Calculated properties

| compound | space group | theory | result |
|---|---|---|---|
| CaSc3S4 | Cmmm | r2SCAN | Ca 3d partial density of states at the Fermi level per eV per Ca atom 0.25; Sc 3d partial density of states at the Fermi level per eV per Sc atom 1.03; S 3p partial density of states at the Fermi level per eV per S atom 0.058 |
| CuAl2-type BMo2 | - | r2SCAN | Mo 4d partial density of states at the Fermi level per eV per Mo atom 0.87; B 2p partial density of states at the Fermi level per eV per B atom 0.10 |
| Cd2F9K3Na | P-3m1, no. 164 | r2SCAN | Cd 4d partial density of states at the Fermi level per eV per Cd atom 0.33; F 2p partial density of states at the Fermi level per eV per F atom 0.25 |
| CoSb3Zr5 | P63/mcm, no. 193 | r2SCAN | Zr 4d partial density of states at the Fermi level per eV per Zr atom 0.68; Co 3d partial density of states at the Fermi level per eV per Co atom 0.67; Sb 5s partial density of states at the Fermi level per eV per Sb atom 0.011; Sb 5p partial density of states at the Fermi level per eV per Sb atom 0.098 |